Calculations on the Al4Cu2Ti (11-20) surface [R3m] (4.2 Å thick) with DFT-r2SCAN yield a calculated band gap of 0.00 eV. With DFT-r2SCAN, we obtain for the Al2AuZr (001) surface [Cmcm] (13.4 Å thick) a calculated band gap of 0.00 eV. Calculations on a sheet of TiSn4S9Se [Cm] (2 layers) with rVV10 yield a calculated band gap of 0.18 eV. With HSEsol, we obtain for Ta2NbW3Mo6 [Immm] a calculated band gap of 0.00 eV. Calculations on PbSi7C2 [Cm] with MS1 yield a calculated band gap of 0.00 eV. With DFT-PBEsol, we obtain for PtIrCaSi2 [P4/nmm] a calculated band gap of 0.00 eV. Calculations on the Rb3O4F (110) surface [I4/mmm] (11.4 Å thick) with OFR2 yield a calculated band gap of 0.00 eV. Calculations on ScCo2 [P63/mmc] with HSE03 yield a calculated band gap of 0.00 eV. When ScCo2 (MgCu2 type, Fd-3m) is measured, the band gap is 0 eV (a metal, no gap). With DFT-PBEsol, we obtain for YBi2Cu3O6 [C2/m] a calculated band gap of 1.61 eV. Calculations on Ga2AlNAs2 [Cm] with DFT-HSE06 (remark: doubtful) yield a calculated band gap of 0.20 eV. Calculations on Co2SrGeN [Cmcm] with DFT-HSE06 yield a calculated band gap of 0.00 eV. With N12-SX, we obtain for TlThTe2Br [P2_1/m] a calculated band gap of 1.96 eV.